DFT results

CsScP2Se7 (space group C2) was studied in hybrid DFT (HSE06), where its computed electronic band gap equals 2.18 eV.
Mn3P2 (manganese(II) phosphide) (space group P-4m2) was studied in hybrid DFT (HSE06), where its computed electronic band gap equals 0.00 eV.
La3PTe2 (space group C2/c) was studied in hybrid DFT (HSE06), where its computed electronic band gap equals 0.00 eV.
Au5Zn2Al2 (space group C2/m) was studied in DFT (r2SCAN), where its computed electronic band gap equals 0.00 eV.